Calculated properties

[harmonic transition-state theory on r2SCAN+rVV10//rev-vdW-DF2] dissociation of adsorbed MoO2Cl2 into adsorbed MoO2Cl and Cl on NH-precovered Mo(110) (10.7 NH per nm²), lateral cell area: 1.12 nm² (remark: the same calculation in rev-vdW-DF2 missed its lab check on clean surfaces' barriers; the layer rearranges into a higher form than its reference, and a lower one may exist; only an estimate, as no saddle converged; may be too fast, as any rise to the separated fragments isn't counted): log10 kf(200 °C) in s⁻¹ = 4.0, log10 kf(300 °C) in s⁻¹ = 5.6, log10 kf(400 °C) in s⁻¹ = 6.8, log10 of the reactive uptake coefficient at 300 °C, excluding site blocking by the layer = 0.0
[harmonic transition-state theory on optB88-vdW//rev-vdW-DF2] the reaction cyclo[C(C(CH3)2)CH(O)CHC(CH2)CHCH]* → cyclo[C(C(CH2)(CH3))CH(O)CHC(CH2)CHCH]* + H* on Ru(0001) (remark: the same calculation in rev-vdW-DF2 missed its lab check on barriers): log10 kf(200 °C) in s⁻¹ = 13.0, log10 kf(300 °C) in s⁻¹ = 13.0, log10 kf(400 °C) in s⁻¹ = 12.9, common logarithm of the rate constant of the back reaction in s⁻¹ per site, at 300 °C and unit coverages = 6.6